DFT results

According to Stillinger-Weber (force field), Cd3ZnSe4 [Cm, No. 8] has an incompressibility of 57 GPa.